Simulation summary

formula	system	functional	remark	isotropic ⁶⁷Zn hyperfine coupling [MHz]	principal ⁶⁷Zn hyperfine value (smallest in size) [MHz]	principal ⁶⁷Zn hyperfine value (middle in size) [MHz]	principal ⁶⁷Zn hyperfine value (largest in size) [MHz]
InGaZnO4 (amorphous, quench rate = 270 K/ps)	Zn atom (neighbours O at 1.96, 2.03, 2.05 and 2.07 Å; H at 1.74 Å; nearest metal Zn at 2.74 Å; 1.74 Å from the defect) at interstitial H (charge 0; as H on metal; nearest metals Zn at 1.7 Å, In at 2.1 Å, Ga at 2.7 Å, Zn at 2.8 Å and Ga at 3.0 Å)	r2SCAN	a learned potential made the glass; the structure isn't a minimum in HSE06; the isotropic part lacks core polarization; this form is never the stable one in HSE06	-26.4	-10.0	-31.3	-37.9
amorphous Ga-Zn oxide (Ga:Zn = 1:5)	Zn atom (neighbours O at 1.89, 1.89, 1.97 and 2.27 Å; nearest metal Zn at 2.52 Å; 2.69 Å from the defect) at an O vacancy (charge +1; the missing O was bonded to 1 Ga and 3 Zn; nearest metals Ga at 1.7 Å, Zn at 1.9 Å, Zn at 2.2 Å, Zn at 2.7 Å and Zn at 3.3 Å)	HSE06 on r²SCAN geometries	not checked against measurements; a learned potential made the glass; the structure isn't a minimum in HSE06; the isotropic part lacks core polarization; this form is never the stable one in HSE06	-6.2	-5.7	-6.2	-6.6
a-GaZnO (Ga:Zn = 1:2)	Zn atom (neighbours O at 1.94, 1.98, 2.06 and 2.17 Å; nearest metal Zn at 2.72 Å; 5.45 Å from the defect) at an O vacancy holding one H (charge 0; as H on metal; the missing O was bonded to 1 Ga and 3 Zn; nearest metals Zn at 1.7 Å, Zn at 1.9 Å, Zn at 2.3 Å, Ga at 2.7 Å and Zn at 3.3 Å)	HSE06 on r²SCAN geometries	not checked against measurements; a learned potential made the glass; the isotropic part lacks core polarization; this form is never the stable one in HSE06	19.7	18.8	18.9	21.3
amorphous In-Ga-Zn oxide (In:Ga:Zn = 1:3:6)	Zn atom (neighbours O at 1.92, 1.93, 1.99 and 2.08 Å; nearest metal Zn at 2.84 Å; 4.91 Å from the defect) at an O vacancy holding one H (charge 0; as H on metal; the missing O was bonded to 1 Ga and 3 Zn; nearest metals Ga at 1.8 Å, Zn at 1.9 Å, Zn at 2.4 Å, Zn at 2.7 Å and Ga at 2.9 Å)	HSE06 on r²SCAN geometries	not checked against measurements; a learned potential made the glass; it may ionize in a larger cell; the isotropic part lacks core polarization; this form is never the stable one in HSE06	22.6	21.5	21.9	24.2